PtS4Se2Ti2 (Cm, No. 8)
functional: r2SCAN+D3(BJ)
ΔHf: -1.11 eV/atom

BaMgPt2Zn (I-4m2), neutral Mg vacancy, 25-atom cell, from the pure elements
functional: PET-MAD-S 1.6 (machine-learned potential)
defect formation enthalpy ΔHf: 2.04 eV

Mo3Nb4Ru2 (P-3m1, No. 164)
functional: MS-PBEl
remark: doubtful: it includes the strain energy of another functional's geometry
ΔHf: -0.18 eV/atom

Cl2CuGaI2 (P1, No. 1), neutral vacancy on the gallium sublattice, 36-site supercell
functional: CAM-B3LYP
total spin moment ms of the cell: 1 Bohr magnetons
max. atomic spin moment ms: 0.523 Bohr magnetons

FeIrPt6 (I4/mmm, No. 139), (100) facet, t_film = 7.7 Å
functional: hybrid DFT (HSE06)
net magnetization: 0.74 Bohr magnetons per atom

Al2GaN5Sc2 (R-3m, No. 166), gallium-site tin, substitution level 1/4
functional: hybrid DFT (HSE06)
substitution energy: 2.60 eV

As2Ga6N3Sb (Cm, No. 8)
functional: hybrid DFT (HSE06)
D(E) averaged from about 0.4 eV below to about 0.4 eV above EF: 0.088 states/eV per atom

AgIn2MnS3Se (Cm, No. 8)
functional: DFT-PBEsol
mean interatomic distance between selenium and its 4 nearest neighbouring atoms: 2.601 Å
mean interatomic distance between sulfur and its 4 nearest neighbouring atoms: 2.485 Å

C5Hf2Nb2Ti (R3m, No. 160), neutral vacancy on the niobium sublattice (site 1 of 2), 40-site supercell
functional: r2SCAN+SOC
D(E) averaged from about 0.4 eV below to about 0.4 eV above EF: 0.269 states/eV per atom

IrNaS2 (P-3m1, No. 164), (10-10) facet, t_film = 9.4 Å
functional: vdW-DF3-opt2
electron work function: 4.70 eV

RbMnO2 (P-1), neutral O vacancy (site 4 of 6), 24-atom cell
functional: DFT-PBEsol
remark: not the ground state; doubtful: a missing or small moment may come from starting with too little spin, or none
total spin moment ms of the cell: 24 Bohr magnetons
max. atomic spin moment ms: 3.324 Bohr magnetons

RbGeSbBr6 (P312), neutral Rb interstitial, 27-atom cell
functional: WC
remark: doubtful: the cell's symmetry or starting geometry may have kept it from a lower structure
max. atomic spin moment ms: 0.573 Bohr magnetons

MgYRh (Pnma), (001) surface, 12.7 Å film
functional: DFT-PBEsol
E_surf: 1.31 J/m^2

Al2O6PbZr (P-3m1, No. 164), (10-10) facet, t_film = 6.0 Å
functional: DFT (r2SCAN)
EA: 3.00 eV

CoPd8 (I4/mmm), neutral Pd vacancy (next to 1 Co and 11 Pd), 27-atom cell
functional: DFT (r2SCAN)
remark: doubtful
total spin moment ms of the cell: 13.42 Bohr magnetons

Cu2RuTa (I4/mmm, No. 139), ruthenium-site nickel, substitution level 1/9
functional: DFT-PBEsol
D(E) averaged from about 0.4 eV below to about 0.4 eV above EF: 0.379 states/eV per atom